Calculated properties

According to DFT-PBE, HfPtSi<sub>2</sub> (Pmc2<sub>1</sub>, #26) has a density of states N(E) averaged over approximately E<sub>F</sub> ± 0.2 eV of 0.490 states/eV per atom.
According to vdW-DF-cx, Ga<sub>3</sub>PAsSb (P3m1, #156) has a density of states N(E) averaged over approximately E<sub>F</sub> ± 0.2 eV of 0.025 states/eV per atom.